| crystal | symmetry | system | functional | result |
|---|---|---|---|---|
| AlGaZn2Ca | I-4m2, #119 | magnesium at the zinc position, on 1 of 10 sublattice sites | HISS | density of states within about 0.4 eV of the Fermi level 0.287 states/eV per atom |
| Pt2MnTa | P4/mmm, #123 | neutral tantalum vacancy defect, 32 atoms/cell | EV93 | density of states within about 0.4 eV of the Fermi level 0.444 states/eV per atom; spin polarisation near the Fermi level -63.68 %; net spin moment of the cell 20.15 μB; largest spin moment on one atom 3.338 μB |